r2SCAN+rVV10 predicts that K4BeP2 (R-3m) has a formation energy from the elements of -0.5 eV/atom.